crystal & method & remark & shortest distance to an Cu atom at the transition state of the lowest-barrier hop [Å] & height above the topmost atom of the clean surface at the saddle point of the lowest-barrier hop [Å] & Bader charge at the transition state for the most favourable hop [e] & magnitude of the adatom's Hirshfeld magnetic moment (spin only) at the easiest hop's transition state [Bohr magnetons] \\
\hline
single W adatom on Cu(100) with Ge in a quarter of its top layer & r2SCAN+rVV10 & functionals disagree on its spin; the added element's arrangement is assumed & 2.38 & 1.58 & 0.35 & 3.37 \\